hexagonal germanium(IV) oxide was studied in r2SCAN, where its average phonon frequency of the Ge atoms equals 300 cm⁻¹ and its average phonon frequency of the O atoms equals 493 cm⁻¹.
Ca₃IrO₆ (space group #14) was studied in r2SCAN, where its average phonon frequency of the Ca atoms equals 217 cm⁻¹, its average phonon frequency of the Ir atoms equals 200 cm⁻¹ and its average phonon frequency of the O atoms equals 413 cm⁻¹.
Within r2SCAN, Y₂FeC₄ (space group #72) is found to have a phonon band centre of 435 cm⁻¹, a Debye temperature θ_D from the average phonon frequency of 835 K, a maximum phonon gap width Δω_max of 606 cm⁻¹, an E_ZPE of 81.0 meV/atom and a specific heat at constant volume at 298 K of 0.440 kJ/(kg K).
ordered CaHf₀.₅Zr₀.₅O₃ (space group #14) was studied in r2SCAN, where its average phonon frequency of the Ca atoms equals 208 cm⁻¹, its average phonon frequency of the Hf atoms equals 161 cm⁻¹, its average phonon frequency of the Zr atoms equals 232 cm⁻¹ and its average phonon frequency of the O atoms equals 404 cm⁻¹.
Within r2SCAN, HoOCl (space group P4/nmm) is found to have an average phonon frequency of the Ho atoms of 132 cm⁻¹, an average phonon frequency of the O atoms of 461 cm⁻¹ and an average phonon frequency of the Cl atoms of 169 cm⁻¹.
Within r2SCAN, ordered In₀.₁₂₅Ga₀.₈₇₅N (space group #8) is found to have an average phonon frequency of the In atoms of 179 cm⁻¹, an average phonon frequency of the Ga atoms of 237 cm⁻¹ and an average phonon frequency of the N atoms of 585 cm⁻¹.
Within r²SCAN+U, V₂SiO₄ (space group #62) is found to have an average phonon frequency of the V atoms of 252 cm⁻¹, an average phonon frequency of the Si atoms of 581 cm⁻¹ and an average phonon frequency of the O atoms of 504 cm⁻¹.
Cs₅GeAs₃ (space group #62) was studied in r²SCAN+rVV10, where its average phonon frequency of the Cs atoms equals 57 cm⁻¹, its average phonon frequency of the Ge atoms equals 175 cm⁻¹ and its average phonon frequency of the As atoms equals 113 cm⁻¹.
Within r2SCAN, Ca2PdNbO6 (space group P21/m) is found to have an average phonon frequency of the Ca atoms of 209 cm⁻¹, an average phonon frequency of the Pd atoms of 207 cm⁻¹, an average phonon frequency of the Nb atoms of 246 cm⁻¹ and an average phonon frequency of the O atoms of 405 cm⁻¹.
MgHg₂Te₃ (space group #9) was studied in r²SCAN+rVV10, where its average phonon frequency of the Mg atoms equals 227 cm⁻¹, its average phonon frequency of the Hg atoms equals 58 cm⁻¹ and its average phonon frequency of the Te atoms equals 104 cm⁻¹.
Within r2SCAN, antifluorite sodium monoxide is found to have an average phonon frequency of the Na atoms of 211 cm⁻¹ and an average phonon frequency of the O atoms of 307 cm⁻¹.
Within r²SCAN+rVV10, Sr₂ZnBiN (space group #11) is found to have an average phonon frequency of the Sr atoms of 116 cm⁻¹, an average phonon frequency of the Zn atoms of 162 cm⁻¹, an average phonon frequency of the Bi atoms of 78 cm⁻¹ and an average phonon frequency of the N atoms of 359 cm⁻¹.
ordered Mg₀.₂₅Hg₀.₅Cd₀.₂₅Se (space group #121) was studied in r²SCAN+rVV10, where its average phonon frequency of the Mg atoms equals 247 cm⁻¹, its average phonon frequency of the Hg atoms equals 58 cm⁻¹, its average phonon frequency of the Cd atoms equals 98 cm⁻¹ and its average phonon frequency of the Se atoms equals 144 cm⁻¹.
Within r2SCAN, rock-salt ZnO (space group Fm-3m) is found to have an average phonon frequency of the Zn atoms of 175 cm⁻¹ and an average phonon frequency of the O atoms of 364 cm⁻¹.
orthorhombic MgSiN2 (space group Pna21) was studied in r2SCAN, where its average phonon frequency of the Mg atoms equals 334 cm⁻¹, its average phonon frequency of the Si atoms equals 530 cm⁻¹ and its average phonon frequency of the N atoms equals 629 cm⁻¹.
Within r²SCAN+rVV10, Gd₂GeI₂ (space group #164) is found to have an average phonon frequency of the Gd atoms of 101 cm⁻¹, an average phonon frequency of the Ge atoms of 156 cm⁻¹ and an average phonon frequency of the I atoms of 81 cm⁻¹.
CuMg(SeO₄)₂ (space group #14) was studied in r2SCAN, where its average phonon frequency of the Cu atoms equals 194 cm⁻¹, its average phonon frequency of the Mg atoms equals 306 cm⁻¹, its average phonon frequency of the Se atoms equals 342 cm⁻¹ and its average phonon frequency of the O atoms equals 464 cm⁻¹.
Within r2SCAN, Hf₄CN₃ (space group #166) is found to have an average phonon frequency of the Hf atoms of 143 cm⁻¹, an average phonon frequency of the C atoms of 612 cm⁻¹ and an average phonon frequency of the N atoms of 482 cm⁻¹.
Within r²SCAN+rVV10, neodymium diselenide (space group #14) is found to have an average phonon frequency of the Nd atoms of 106 cm⁻¹ and an average phonon frequency of the Se atoms of 139 cm⁻¹.
SrCaLaBiO₆ (space group #7) was studied in r2SCAN, where its average phonon frequency of the Sr atoms equals 130 cm⁻¹, its average phonon frequency of the Ca atoms equals 250 cm⁻¹, its average phonon frequency of the La atoms equals 125 cm⁻¹, its average phonon frequency of the Bi atoms equals 163 cm⁻¹ and its average phonon frequency of the O atoms equals 365 cm⁻¹.
Ca₂SnIrO₆ (space group #14) was studied in r2SCAN, where its average phonon frequency of the Ca atoms equals 218 cm⁻¹, its average phonon frequency of the Sn atoms equals 211 cm⁻¹, its average phonon frequency of the Ir atoms equals 192 cm⁻¹ and its average phonon frequency of the O atoms equals 420 cm⁻¹.
MnTeSe₄ (space group #12) was studied in r²SCAN+rVV10, where its average phonon frequency of the Mn atoms equals 198 cm⁻¹, its average phonon frequency of the Te atoms equals 116 cm⁻¹ and its average phonon frequency of the Se atoms equals 125 cm⁻¹.
Within r²SCAN+rVV10, C₁₀H₁₂FeN₆O₂PdS₄ (space group #2) is found to have an average phonon frequency of the Fe atoms of 192 cm⁻¹, an average phonon frequency of the Pd atoms of 142 cm⁻¹, an average phonon frequency of the C atoms of 773 cm⁻¹, an average phonon frequency of the O atoms of 473 cm⁻¹, an average phonon frequency of the N atoms of 603 cm⁻¹ and an average phonon frequency of the H atoms of 1673 cm⁻¹.
Within r2SCAN, Au₃O₂(CO₃)₂ (space group #14) is found to have an average phonon frequency of the Au atoms of 137 cm⁻¹, an average phonon frequency of the C atoms of 978 cm⁻¹ and an average phonon frequency of the O atoms of 509 cm⁻¹.